DFT results

Task: estimate the r2SCAN result for CaAu6Bi2 [P3m1].
Answer: ratio of the second-greatest to the greatest of the three principal plasma energies 1, share of sunlight that a flat surface absorbs 41 %, transmittance of daylight through a film 10 nm thick 16 %, plasmonic quality −ε1/ε2 at 633 nm 0.00, reflectance at 633 nm 58 % and contrast of the reflectance between polarisations at 633 nm 3 points

Task: estimate the r2SCAN+rVV10 result for Cu3SiTe4 [I-42m].
Answer: ratio of the second-greatest to the greatest of the three principal plasma energies 1, share of sunlight that a flat surface absorbs 66 %, transmittance of daylight through a film 200 nm thick 2 %, plasmonic quality −ε1/ε2 at 555 nm 0.00, reflectance at 555 nm 25 % and contrast of the reflectance between polarisations at 555 nm 2 points

Task: estimate the r2SCAN result for Bi10Se3 [R-3m] (wavelength: 633, thickness: 10) (remark: only rough, in a semimetal).
Answer: ratio of the second-greatest to the greatest of the three principal plasma energies 1

Q: What does r2SCAN give for SrMgCu10 [Pmmm]?
A: The ratio of the second-greatest to the greatest of the three principal plasma energies is 0.78, the share of sunlight that a flat surface absorbs is 27 %, the transmittance of daylight through a film 200 nm thick is 0.00 %, the plasmonic quality −ε1/ε2 at 555 nm is 0.87, the reflectance at 555 nm is 65 % and the contrast of the reflectance between polarisations at 555 nm is 2 points.

Task: estimate the r2SCAN result for Ni2BiS [P4/nmm].
Answer: ratio of the second-greatest to the greatest of the three principal plasma energies 0.74, share of sunlight that a flat surface absorbs 35 %, transmittance of daylight through a film 200 nm thick 0.00 %, plasmonic quality −ε1/ε2 at 555 nm 0.45, reflectance at 555 nm 63 % and contrast of the reflectance between polarisations at 555 nm 2 points

Task: estimate the r2SCAN result for BaPt6P2 [Pa-3].
Answer: ratio of the second-greatest to the greatest of the three principal plasma energies 1, share of sunlight that a flat surface absorbs 45 %, transmittance of daylight through a film 10 nm thick 27 %, plasmonic quality −ε1/ε2 at 532 nm 0.00, reflectance at 532 nm 48 % and contrast of the reflectance between polarisations at 532 nm 0 points

Task: estimate the r2SCAN result for Sc2SbTe [P63/mmc].
Answer: ratio of the second-greatest to the greatest of the three principal plasma energies 1, share of sunlight that a flat surface absorbs 60 %, transmittance of daylight through a film 10 nm thick 43 %, plasmonic quality −ε1/ε2 at 633 nm 0.00, reflectance at 633 nm 34 % and contrast of the reflectance between polarisations at 633 nm 2 points

Task: estimate the r2SCAN+rVV10 result for Ti2Ge [P63/mmc] (remark: only rough, in a semimetal).
Answer: ratio of the second-greatest to the greatest of the three principal plasma energies 0.71

Q: What does r2SCAN give for ScCrC2 [Pmmn]?
A: The ratio of the second-greatest to the greatest of the three principal plasma energies is 0.66, the share of sunlight that a flat surface absorbs is 51 %, the transmittance of daylight through a film 10 nm thick is 35 %, the plasmonic quality −ε1/ε2 at 633 nm is 0.00, the reflectance at 633 nm is 47 % and the contrast of the reflectance between polarisations at 633 nm is 11 points.

Task: estimate the r2SCAN result for CaNiRuB2 [Fdd2].
Answer: ratio of the second-greatest to the greatest of the three principal plasma energies 0.80, share of sunlight that a flat surface absorbs 49 %, transmittance of daylight through a film 10 nm thick 24 %, plasmonic quality −ε1/ε2 at 633 nm 0.00, reflectance at 633 nm 50 % and contrast of the reflectance between polarisations at 633 nm 2 points

Q: What does r2SCAN give for HfCo2Si2 [I4/mmm]?
A: The ratio of the second-greatest to the greatest of the three principal plasma energies is 0.66, the share of sunlight that a flat surface absorbs is 45 %, the transmittance of daylight through a film 10 nm thick is 30 %, the plasmonic quality −ε1/ε2 at 633 nm is 0.00, the reflectance at 633 nm is 49 % and the contrast of the reflectance between polarisations at 633 nm is 19 points.

Task: estimate the r2SCAN result for Cu5Sn2 [Cmcm].
Answer: ratio of the second-greatest to the greatest of the three principal plasma energies 0.99, share of sunlight that a flat surface absorbs 20 %, transmittance of daylight through a film 200 nm thick 0.00 %, plasmonic quality −ε1/ε2 at 555 nm 0.81, reflectance at 555 nm 65 % and contrast of the reflectance between polarisations at 555 nm 10 points

Task: estimate the r2SCAN result for ordered PtIn0.5Ga0.5 [Pmmn].
Answer: ratio of the second-greatest to the greatest of the three principal plasma energies 0.89, share of sunlight that a flat surface absorbs 38 %, transmittance of daylight through a film 10 nm thick 29 %, plasmonic quality −ε1/ε2 at 633 nm 0.14, reflectance at 633 nm 53 % and contrast of the reflectance between polarisations at 633 nm 28 points

Q: What does r2SCAN give for L21 ScAu2Al?
A: The ratio of the second-greatest to the greatest of the three principal plasma energies is 1, the share of sunlight that a flat surface absorbs is 36 %, the transmittance of daylight through a film 10 nm thick is 37 %, the plasmonic quality −ε1/ε2 at 633 nm is 0.79, the reflectance at 633 nm is 66 % and the contrast of the reflectance between polarisations at 633 nm is 0 points.

Q: What does r2SCAN+rVV10 give for δ-Sb2Te (wavelength: 633, thickness: 10) (remark: only rough, in a semimetal)?
A: The ratio of the second-greatest to the greatest of the three principal plasma energies is 1.

Task: estimate the r2SCAN result for Sc3Pt4In [Pmma].
Answer: ratio of the second-greatest to the greatest of the three principal plasma energies 0.81, share of sunlight that a flat surface absorbs 34 %, transmittance of daylight through a film 10 nm thick 55 %, plasmonic quality −ε1/ε2 at 633 nm 1.17, reflectance at 633 nm 66 % and contrast of the reflectance between polarisations at 633 nm 4 points

Q: What does r2SCAN give for tetragonal pentamolybdenum trisilicide?
A: The ratio of the second-greatest to the greatest of the three principal plasma energies is 1, the share of sunlight that a flat surface absorbs is 38 %, the transmittance of daylight through a film 10 nm thick is 19 %, the plasmonic quality −ε1/ε2 at 250 nm is 0.0384, the reflectance at 250 nm is 46 % and the contrast of the reflectance between polarisations at 250 nm is 7 points.

Q: What does r2SCAN give for Sr3Pd2Au3 [Cmcm]?
A: The ratio of the second-greatest to the greatest of the three principal plasma energies is 0.81, the share of sunlight that a flat surface absorbs is 49 %, the transmittance of daylight through a film 10 nm thick is 42 %, the plasmonic quality −ε1/ε2 at 633 nm is 0.21, the reflectance at 633 nm is 48 % and the contrast of the reflectance between polarisations at 633 nm is 13 points.

Task: estimate the r2SCAN result for Sc2O [I41/amd].
Answer: ratio of the second-greatest to the greatest of the three principal plasma energies 0.75, share of sunlight that a flat surface absorbs 52 %, transmittance of daylight through a film 10 nm thick 33 %, plasmonic quality −ε1/ε2 at 633 nm 0.00, reflectance at 633 nm 46 % and contrast of the reflectance between polarisations at 633 nm 1 points

Q: What does r2SCAN give for FeSn4 [P4/mmm]?
A: The ratio of the second-greatest to the greatest of the three principal plasma energies is 1, the share of sunlight that a flat surface absorbs is 32 %, the transmittance of daylight through a film 10 nm thick is 9 %, the plasmonic quality −ε1/ε2 at 633 nm is 0.23, the reflectance at 633 nm is 70 % and the contrast of the reflectance between polarisations at 633 nm is 2 points.

Q: What does r2SCAN give for C14 NbCr2?
A: The ratio of the second-greatest to the greatest of the three principal plasma energies is 0.90, the share of sunlight that a flat surface absorbs is 38 %, the transmittance of daylight through a film 200 nm thick is 0.00 %, the plasmonic quality −ε1/ε2 at 555 nm is 0.00, the reflectance at 555 nm is 63 % and the contrast of the reflectance between polarisations at 555 nm is 1 points.

Task: estimate the r2SCAN result for CoGeSi [F-43m].
Answer: ratio of the second-greatest to the greatest of the three principal plasma energies 1, share of sunlight that a flat surface absorbs 45 %, transmittance of daylight through a film 200 nm thick 0.00 %, plasmonic quality −ε1/ε2 at 555 nm 0.00, reflectance at 555 nm 34 % and contrast of the reflectance between polarisations at 555 nm 0 points

Q: What does r2SCAN+rVV10 give for Ca4MgSn3 [I4/mcm]?
A: The ratio of the second-greatest to the greatest of the three principal plasma energies is 0.53, the share of sunlight that a flat surface absorbs is 54 %, the transmittance of daylight through a film 200 nm thick is 0.00 %, the plasmonic quality −ε1/ε2 at 555 nm is 0.00, the reflectance at 555 nm is 51 % and the contrast of the reflectance between polarisations at 555 nm is 0 points.

Task: estimate the r2SCAN+rVV10 result for CuSn2Sb3 [R3m].
Answer: ratio of the second-greatest to the greatest of the three principal plasma energies 0.83, share of sunlight that a flat surface absorbs 13 %, transmittance of daylight through a film 10 nm thick 23 %, plasmonic quality −ε1/ε2 at 1064 nm 1.60, reflectance at 1064 nm 90 % and contrast of the reflectance between polarisations at 1064 nm 5 points

Task: estimate the r2SCAN result for Pd5SnAs [P4/mmm].
Answer: ratio of the second-greatest to the greatest of the three principal plasma energies 0.94, share of sunlight that a flat surface absorbs 39 %, transmittance of daylight through a film 10 nm thick 22 %, plasmonic quality −ε1/ε2 at 633 nm 0.32, reflectance at 633 nm 64 % and contrast of the reflectance between polarisations at 633 nm 6 points

Q: What does r2SCAN give for Zr6FeTe2 [P-62m]?
A: The ratio of the second-greatest to the greatest of the three principal plasma energies is 0.37, the share of sunlight that a flat surface absorbs is 44 %, the transmittance of daylight through a film 10 nm thick is 22 %, the plasmonic quality −ε1/ε2 at 633 nm is 0.00, the reflectance at 633 nm is 54 % and the contrast of the reflectance between polarisations at 633 nm is 6 points.

Task: estimate the r2SCAN result for VFe2B4 [Immm].
Answer: ratio of the second-greatest to the greatest of the three principal plasma energies 0.83, share of sunlight that a flat surface absorbs 44 %, transmittance of daylight through a film 10 nm thick 23 %, plasmonic quality −ε1/ε2 at 633 nm 0.00, reflectance at 633 nm 53 % and contrast of the reflectance between polarisations at 633 nm 3 points

Q: What does r2SCAN+rVV10 give for Ta2Si [Pnma]?
A: The ratio of the second-greatest to the greatest of the three principal plasma energies is 0.96, the share of sunlight that a flat surface absorbs is 43 %, the transmittance of daylight through a film 10 nm thick is 20 %, the plasmonic quality −ε1/ε2 at 1550 nm is 0.00, the reflectance at 1550 nm is 64 % and the contrast of the reflectance between polarisations at 1550 nm is 10 points.

Task: estimate the r2SCAN+rVV10 result for Ti4GaC2 [P63/mmc].
Answer: ratio of the second-greatest to the greatest of the three principal plasma energies 1, share of sunlight that a flat surface absorbs 47 %, transmittance of daylight through a film 10 nm thick 31 %, plasmonic quality −ε1/ε2 at 633 nm 0.00, reflectance at 633 nm 51 % and contrast of the reflectance between polarisations at 633 nm 6 points

Q: What does r2SCAN give for Ho2Ni2Al [Immm]?
A: The ratio of the second-greatest to the greatest of the three principal plasma energies is 0.76, the share of sunlight that a flat surface absorbs is 39 %, the transmittance of daylight through a film 10 nm thick is 25 %, the plasmonic quality −ε1/ε2 at 633 nm is 0.11, the reflectance at 633 nm is 56 % and the contrast of the reflectance between polarisations at 633 nm is 7 points.

Task: estimate the r2SCAN result for Zr2Ni2P3 [C2/m].
Answer: ratio of the second-greatest to the greatest of the three principal plasma energies 0.95, share of sunlight that a flat surface absorbs 47 %, transmittance of daylight through a film 10 nm thick 27 %, plasmonic quality −ε1/ε2 at 633 nm 0.00, reflectance at 633 nm 48 % and contrast of the reflectance between polarisations at 633 nm 3 points

Q: What does r2SCAN give for TaMnPd6 [P4/mmm]?
A: The ratio of the second-greatest to the greatest of the three principal plasma energies is 1, the share of sunlight that a flat surface absorbs is 41 %, the transmittance of daylight through a film 10 nm thick is 10 %, the plasmonic quality −ε1/ε2 at 633 nm is 0.00, the reflectance at 633 nm is 62 % and the contrast of the reflectance between polarisations at 633 nm is 0 points.